First-principles data

[RPBE//r²SCAN+rVV10] H-passivated AlN(0001) (2×2) surface with N adatoms, neutral B atom on Al's site, cell cross-section 1.00 nm² parallel to the surface (remark: r2SCAN+rVV10 missed its lab check): segregation energy to a covered site of the outermost atomic layer from the fifth (negative values favor segregation) = -0.97 eV